Computed values

RbBrCl2 (R-3m, no. 166) was studied in r²SCAN+rVV10, where its calculated widest band gap in the vicinity of the Fermi level equals 2.531 eV and its calculated ε(lowest unoccupied) − ε(highest occupied) equals 2.531 eV.

The (11-20) surface of Mo2Ru3Ni (P-6m2) (4.1 Å film) was studied in DFT (LDA), where its total magnetic moment per atom equals 0.00 Bohr magnetons per atom.